Crystal & Space group & System & Theory & Remark & Density of states within about 0.4 eV of the Fermi level [states/eV per atom] \\
\hline
SrLa2Ag2Al7 & C2/m & neutral La vacancy, 36-atom cell & OFR2 & - & 0.436 \\
Y₆C₂N & #12 & neutral C vacancy (V_C), 36 atoms per supercell & optPBE-vdW & doubtful: the average over energy may be far from the value at the Fermi level itself, and can even change the other way & 0.871 \\